InGaZnO$_{4}$ (amorphous, low density, 5.53 g/cm³), O atom (bonded to 1 In, 1 Ga and 1 Zn; 3.57 Å from the defect) at an O vacancy holding two H (charge 0; as two H on metals; the missing O was bonded to 2 In and 2 Zn; nearest metals In at 2.0 Å, Zn at 2.2 Å, In at 2.3 Å, Zn at 2.5 Å and Zn at 3.5 Å) by r2SCAN meta-GGA (remark: such values missed their lab check; a learned potential made the glass) => ¹⁷O quadrupole coupling constant (C_Q) 4.10 MHz, quadrupolar asymmetry 0.87